Crystal	Symmetry	Theory	Result
orthorhombic V₅Ru₆Ga	Cmmm, orthorhombic	DFT-r2SCAN	nearest-neighbour bond length d(V–Ru) 2.57 Å; nearest-neighbour bond length d(Ru–Ga) 2.58 Å
HgH2P4O12	P21/c	DFT-r2SCAN	nearest-neighbour bond length d(H–O) 1.03 Å; nearest-neighbour bond length d(P–O) 1.47 Å; nearest-neighbour bond length d(Hg–O) 2.27 Å
Sr8RhZn2	C2/m	r2SCAN+rVV10	closest Zn–Zn contact distance 2.67 Å; nearest-neighbour bond length d(Sr–Rh) 2.89 Å; nearest-neighbour bond length d(Sr–Zn) 3.20 Å
YMgGe	I4/mmm	DFT-r2SCAN	nearest-neighbour bond length d(Mg–Ge) 2.93 Å; nearest-neighbour bond length d(Y–Ge) 2.98 Å
tetragonal YPt₂GeSi	P4/nmm, tetragonal	DFT-r2SCAN	nearest-neighbour bond length d(Pt–Si) 2.41 Å; nearest-neighbour bond length d(Pt–Ge) 2.45 Å; nearest-neighbour bond length d(Y–Ge) 3.21 Å
monoclinic Cu₆ZnGa₃	P2₁/m, monoclinic	DFT-r2SCAN	nearest-neighbour bond length d(Cu–Ga) 2.55 Å; nearest-neighbour bond length d(Cu–Zn) 2.55 Å; closest Cu–Cu contact distance 2.56 Å
Ca3Y3Sn4	Amm2	DFT-r2SCAN	closest Sn–Sn contact distance 2.86 Å; nearest-neighbour bond length d(Ca–Sn) 3.16 Å; nearest-neighbour bond length d(Y–Sn) 3.20 Å
monoclinic Y₃Ni₃Ga₈	C2/m, monoclinic	DFT-r2SCAN	nearest-neighbour bond length d(Ni–Ga) 2.38 Å; nearest-neighbour bond length d(Y–Ga) 2.93 Å
Ag5Si2Te7	C2	r2SCAN+rVV10	nearest-neighbour bond length d(Si–Te) 2.51 Å; nearest-neighbour bond length d(Ag–Te) 2.73 Å
orthorhombic CsKPtP₂	Cmcm, orthorhombic	r2SCAN+rVV10	closest P–P contact distance 2.18 Å; nearest-neighbour bond length d(Pt–P) 2.40 Å; nearest-neighbour bond length d(K–Pt) 3.20 Å; nearest-neighbour bond length d(Cs–P) 3.60 Å
Mg5CuAg2	Pbam	DFT-r2SCAN	nearest-neighbour bond length d(Mg–Cu) 2.67 Å; nearest-neighbour bond length d(Mg–Ag) 2.83 Å
orthorhombic CuAu₁₄Zn	Amm2, orthorhombic	DFT-r2SCAN	nearest-neighbour bond length d(Au–Zn) 2.75 Å; nearest-neighbour bond length d(Cu–Au) 2.75 Å; closest Au–Au contact distance 2.83 Å
monoclinic PuB₄O₈	C2/c, monoclinic	DFT-r2SCAN	nearest-neighbour bond length d(B–O) 1.44 Å; nearest-neighbour bond length d(Pu–O) 2.28 Å
hexagonal Mg₁₅V	P6̄m2, hexagonal	DFT-r2SCAN	nearest-neighbour bond length d(Mg–V) 3.06 Å; closest Mg–Mg contact distance 3.09 Å
La2TiCo16	R3m	DFT-r2SCAN	closest Co–Co contact distance 2.38 Å; nearest-neighbour bond length d(Ti–Co) 2.40 Å; nearest-neighbour bond length d(La–Co) 3.03 Å
LaCeGeSi	Amm2	DFT-r2SCAN	closest Si–Si contact distance 2.46 Å; closest Ge–Ge contact distance 2.59 Å; nearest-neighbour bond length d(Ce–Si) 3.08 Å; nearest-neighbour bond length d(La–Ge) 3.13 Å; nearest-neighbour bond length d(Ce–Ge) 3.14 Å; nearest-neighbour bond length d(La–Si) 3.17 Å
cubic Gd₄RuCd	F4̄3m, cubic	DFT-r2SCAN	nearest-neighbour bond length d(Gd–Ru) 2.76 Å; closest Cd–Cd contact distance 3.07 Å; nearest-neighbour bond length d(Gd–Cd) 3.32 Å
monoclinic Pa₅NpN₆	C2/m, monoclinic	DFT-r2SCAN	nearest-neighbour bond length d(Pa–N) 2.45 Å; nearest-neighbour bond length d(Np–N) 2.50 Å
Y9Mg4Ir	P63/mmc	DFT-r2SCAN	nearest-neighbour bond length d(Y–Ir) 2.80 Å; closest Mg–Mg contact distance 3.04 Å; nearest-neighbour bond length d(Y–Mg) 3.31 Å
Al2VO(BO3)2	R32	r2SCAN+U	nearest-neighbour bond length d(B–O) 1.37 Å; nearest-neighbour bond length d(Al–O) 1.68 Å; nearest-neighbour bond length d(V–O) 2.20 Å
Rb3Ba2PaTe6	C2/m	r2SCAN+rVV10	nearest-neighbour bond length d(Pa–Te) 3.04 Å; nearest-neighbour bond length d(Ba–Te) 3.46 Å; nearest-neighbour bond length d(Rb–Te) 3.58 Å
tetragonal Cs₂NpO₂Cl₄	I4/mmm, tetragonal	r2SCAN+rVV10	nearest-neighbour bond length d(Np–O) 1.76 Å; nearest-neighbour bond length d(Np–Cl) 2.64 Å; nearest-neighbour bond length d(Cs–Cl) 3.57 Å
double perovskite Ba₂ErRuO₆	-	DFT-r2SCAN	nearest-neighbour bond length d(Ru–O) 1.96 Å; nearest-neighbour bond length d(Er–O) 2.20 Å; nearest-neighbour bond length d(Ba–O) 2.94 Å
Ag14Mn2Se9	P-3	DFT-r2SCAN	nearest-neighbour bond length d(Mn–Se) 2.54 Å; nearest-neighbour bond length d(Ag–Se) 2.66 Å
NiIr2	C2/m	DFT-r2SCAN	closest Ir–Ir contact distance 2.58 Å; nearest-neighbour bond length d(Ni–Ir) 2.60 Å
monoclinic KCaZnBr₅	C2/c, monoclinic	r2SCAN+rVV10	nearest-neighbour bond length d(Zn–Br) 2.40 Å; nearest-neighbour bond length d(Ca–Br) 2.77 Å; nearest-neighbour bond length d(K–Br) 3.18 Å
tetragonal UBi₂	P4/nmm, tetragonal	r2SCAN+rVV10	closest Bi–Bi contact distance 3.16 Å; nearest-neighbour bond length d(U–Bi) 3.23 Å
orthorhombic YAuAl₃	Pnma, orthorhombic	DFT-r2SCAN	nearest-neighbour bond length d(Au–Al) 2.51 Å; nearest-neighbour bond length d(Y–Al) 3.09 Å
monoclinic HfZrTiNi₃PdAs₄	Pm, monoclinic	DFT-r2SCAN	nearest-neighbour bond length d(Ni–As) 2.38 Å; nearest-neighbour bond length d(Pd–As) 2.48 Å; nearest-neighbour bond length d(Ti–As) 2.49 Å; nearest-neighbour bond length d(Zr–As) 2.70 Å; nearest-neighbour bond length d(Hf–Ni) 2.72 Å
monoclinic AgRuF₇	P2₁/c, monoclinic	DFT-r2SCAN	nearest-neighbour bond length d(Ru–F) 1.83 Å; nearest-neighbour bond length d(Ag–F) 2.03 Å
YPdZn4	Cmcm	DFT-r2SCAN	closest Zn–Zn contact distance 2.51 Å; nearest-neighbour bond length d(Pd–Zn) 2.54 Å; nearest-neighbour bond length d(Y–Zn) 2.96 Å
tetragonal Ti₂GeH	I4/mcm, tetragonal	DFT-r2SCAN	nearest-neighbour bond length d(Ti–H) 1.91 Å; closest Ge–Ge contact distance 2.61 Å